First-principles data

Crystal & Space group & Case & Functional & Result \\
\hline
rock-salt scandium nitride & Fm$\bar{3}$m & +2% uniaxial strain along [001], other dimensions held & PET-OMAD-S (machine-learned potential) & strain energy E$_{s}$ 5.240 meV/atom; axial stress under uniaxial loading (tensile positive) 7.261 GPa \\
Ag2 Sn1 Y1 & Fm$\bar{3}$m & - & LAK & bulk elastic modulus 68 GPa \\